Task: estimate the r2SCAN+rVV10 with HSE06 band edges result for Pt2B (0001) (P63/mmc) on top of AlSb (110) (F-43m), coincidence cell 3 (remark: this method failed a lab check: a barrier's change between two metals on one substrate).
Answer: barrier height ΦBn 0.871 eV and barrier height ΦBp 0.683 eV

Q: What does r2SCAN+rVV10 with HSE06 band edges give for Ti3AlC2 (0001) (P63/mmc) on top of GeSe (100) (Pnma) (remark: this method failed a lab check: a barrier's change between two metals on one substrate)?
A: The barrier height ΦBn is 0.0454 eV and the barrier height ΦBp is 1.29 eV.

Task: estimate the r2SCAN+rVV10 with HSE06 band edges result for the Ti3C2Cl2–monolayer Sb2Te3 interface (remark: this method failed a lab check: a barrier's change between two contacts, against spectra).
Answer: barrier height ΦBn 0.146 eV and barrier height ΦBp 0.588 eV

Task: estimate the r2SCAN+rVV10 with HSE06 band edges result for the RuAl (110)–monolayer WSi2N4 interface (remark: this method failed a lab check: a barrier's change between two contacts, against spectra).
Answer: barrier height ΦBn 1.24 eV and barrier height ΦBp 1.45 eV

Q: What does r2SCAN+rVV10 with HSE06 band edges give for Cr (100) (Im-3m) on top of CaS (100) (Fm-3m) (remark: this method failed a lab check: a barrier's change between two metals on one substrate)?
A: The barrier height ΦBn is 0.166 eV and the barrier height ΦBp is 3.23 eV.

Task: estimate the r2SCAN with HSE06 band edges result for PdIn on GaP (110) (remark: this method failed a lab check: a barrier's change between two contacts on one III–V crystal; this method failed a lab check: a barrier's change between two nitrides or other such compounds on Si or Ge).
Answer: barrier height ΦBn 1.38 eV and barrier height ΦBp 0.859 eV

Q: What does r2SCAN+rVV10 with HSE06 band edges give for Ti (0001)/ThO2 (111)?
A: The barrier height ΦBn is 1.68 eV.

Task: estimate the r2SCAN+rVV10 with HSE06 band edges result for TiSe2 (0001) (P-3m1) on top of ZnTe (110) (F-43m) (remark: this method failed a lab check: a barrier's change between two metals on one substrate).
Answer: barrier height ΦBn 1.92 eV and barrier height ΦBp 0.118 eV

Task: estimate the r2SCAN+rVV10 with HSE06 band edges result for La (0001) (P63/mmc) on top of MgCl2 (0001) (P-3m1) (remark: this method failed a lab check: a barrier's change between two metals on one substrate).
Answer: barrier height ΦBn 0.282 eV and barrier height ΦBp 6.72 eV

Q: What does r2SCAN+rVV10 with HSE06 band edges give for Au (001)/Sr2TiO4 (001)?
A: The barrier height ΦBn is 1.66 eV.

Q: What does r2SCAN+rVV10 with HSE06 band edges give for Ir (001)/LiF (001)?
A: The barrier height ΦBn is 7.48 eV.

Task: estimate the r2SCAN+rVV10 with HSE06 band edges result for CuSe2 (010) (Pnnm) on top of InF3 (01-12) (R-3c) (remark: this method failed a lab check: a barrier's change between two metals on one substrate).
Answer: barrier height ΦBn 1.23 eV and barrier height ΦBp 5.21 eV

Task: estimate the r2SCAN+rVV10 with HSE06 band edges result for Ir (111) (Fm-3m) on top of SrMg2N2 (0001) (P-3m1) (remark: this method failed a lab check: a barrier's change between two metals on one substrate).
Answer: barrier height ΦBn 2.11 eV and barrier height ΦBp 0.838 eV

Task: estimate the r2SCAN+rVV10 with HSE06 band edges result for YCu5 (10-10) (P6/mmm) on top of ZnS (110) (F-43m) (remark: this method failed a lab check: a barrier's change between two metals on one substrate).
Answer: barrier height ΦBn 1.02 eV and barrier height ΦBp 2.39 eV

Q: What does r2SCAN+rVV10 with HSE06 band edges give for Sc5Si3 (0001) (P63/mcm) on top of CaMg2Sb2 (0001) (P-3m1) (remark: this method failed a lab check: a barrier's change between two metals on one substrate)?
A: The barrier height ΦBn is 0.0695 eV and the barrier height ΦBp is 1.10 eV.

Q: What does r2SCAN+rVV10 with HSE06 band edges give for LaBi (100) (Fm-3m) on top of BaSnF6 (10-10) (R-3) (remark: this method failed a lab check: a barrier's change between two metals on one substrate)?
A: The barrier height ΦBn is 1.39 eV and the barrier height ΦBp is 6.36 eV.